Calculated properties

ωB97M-V//r2SCAN+rVV10 predicts that the reaction Hf* + ZrCl4(g) → [1 Zr in Hf's place]* + HfCl4(g) at a top Hf atom (originally bonded to 5 O) on amorphous HfO2 with an unpassivated surface (1.19 nm² supercell) (remark: not checked against measurements; one patch of a glass that a learned potential made) has a ΔE_rxn of the conversion of -0.04 eV.
RPBE//r2SCAN+rVV10 predicts that the reaction Al* + NbCl5(g) → [1 Nb in Al's place, with 2 Cl adsorbed]* + AlCl3(g) at a top Al atom (originally bonded to 3 O) on amorphous Al2O3 with an unpassivated surface (1.11 nm² supercell) (remark: not checked against measurements; one patch of a glass that a learned potential made) has a ΔE_rxn of the conversion of -1.57 eV.
rev-vdW-DF2//r2SCAN+rVV10 predicts that the reaction Zn* + SnCl4(g) → [1 Sn in Zn's place, with 2 Cl adsorbed]* + ZnCl2(g) at a top Zn atom (originally bonded to 3 O) on bare wurtzite ZnO(10-10) (1.34 nm² cell) (remark: not checked against measurements) has a ΔE_rxn of the conversion of -1.53 eV.